## CsCl-type HfRu
PW91 results
remark: without LO-TO splitting
top zone-centre optical mode: 160 1/cm

## Co2PtRh [P2/m]
PBEsol results
crystal density: 13.26 g/cc
average distance from each atom to its closest neighbor: 2.450 angstrom
length of lattice vector a: 2.601 angstrom
lattice constant b: 4.318 angstrom
c-axis length: 4.637 angstrom
conventional unit-cell parameter β: 91.23 deg

## Au6PdPt [P4/mmm]
PBE results
length of lattice vector a: 4.113 angstrom
c-axis length: 8.162 angstrom
crystal density: 17.84 g/cc
average distance from each atom to its closest neighbor: 2.895 angstrom
minimum first-shell distance around Pt: 2.900 angstrom
longest Pt bond length in the first coordination shell: 2.908 angstrom

## Al3O8ScZn2 [R-3m]
PBE results
remark: doubtful: it includes the strain energy of another functional's geometry
formation energy: -2.62 eV/atom

## AuNb3 [Pm-3n], on the lattice of Nb3Rh
vdW-DF-cx results
DOS within ~0.2 eV of E_F: 1.391 states/eV per atom

## hexagonal perovskite rubidium nickel trichloride, -1.5% biaxial strain in the (0001) plane
r2SCAN results
net magnetic moment μ: 0.40 μB per atom

## ordered Hg0.5Zn0.5Se [P3m1]
PET-OMAD-S (machine-learned potential) results
compression modulus: 55 GPa

## CaSc2ZrO6 [P4/mmm]
PBEsol results
lowest q = 0 optical phonon frequency ν_opt (minus sign if imaginary): -294.2 1/cm

## ordered ZnS0.875Se0.125 [P3m1], +1% uniaxial strain along [0001]
Stillinger-Weber (force field) results
average volume per atom: 20.2 Å^3/atom

## CO6Si2 [C2]
PBE results
lowest q = 0 optical phonon frequency ν_opt (minus sign if imaginary): 125.9 1/cm
average electronic part of the relative permittivity: 2.742
zero-frequency electronic refractive index (directional average): 1.656

## Ba3O9Sn2Zr [Cmmm]
rigid-ion Morse (force field) results
remark: without LO-TO splitting
top zone-centre optical mode: 856 1/cm

## monoclinic caustic soda, +2% biaxial strain in the (001) plane, other dimensions held
PBEsol results
remark: without LO-TO splitting
top zone-centre optical mode: 3673 1/cm

## HgSb2SnTe5 [P3m1]
rev-vdW-DF2 results
formation energy: -0.14 eV/atom

## Ag3Ir [Cmmm], at 4 GPa
PBEsol results
DOS within ~0.2 eV of E_F: 0.578 states/eV per atom
mean Fermi speed: 5.518 10⁵ m/s

## wurtzite gallium monoarsenide [P6_3mc]
PBEsol+D3(BJ) results
lowest q = 0 optical phonon frequency ν_opt (minus sign if imaginary): 52.29 1/cm

## ordered In0.2Ga0.6Al0.2N [Cm]
PBE results
minimum first-shell distance around N: 1.884 angstrom
longest N bond length in the first coordination shell: 2.173 angstrom

## Hg5SeTe4 [I4/mmm]
rev-vdW-DF2 results
average volume per atom: 28.3 Å^3/atom

## NiSiTi [F-43m], -3.6% biaxial strain in the (110) plane
rev-vdW-DF2 results
ΔE vs. the undeformed cell: 42.09 meV per atom
average in-plane stress (σ_xx + σ_yy)/2 (tensile > 0): -14.00 GPa

## B2Ru5Ta3 [P4/mbm], -3.6% uniaxial strain along [110]
PBE results
strain averaged over the two transverse directions: 1.051 %

## AlFeZr [Amm2]
PBE results
formation energy: -0.42 eV/atom

## ordered Mg0.5Zn0.5HfO3 [R3]
r2SCAN results
average volume per atom: 11.4 Å^3/atom

## CsCl-type CoGa
PBEsol results
DOS within ~0.2 eV of E_F: 0.599 states/eV per atom
mean Fermi speed: 2.742 10⁵ m/s

## SeTe2Zn3 [Imm2]
PBE results
remark: without LO-TO splitting
top zone-centre optical mode: 198 1/cm

## MoN3W2 [P-6m2], -2% biaxial strain in the (0001) plane
PBE results
DOS within ~0.2 eV of E_F: 0.499 states/eV per atom
ΔE vs. the undeformed cell: 18.00 meV per atom
average in-plane stress (σ_xx + σ_yy)/2 (tensile > 0): -14.14 GPa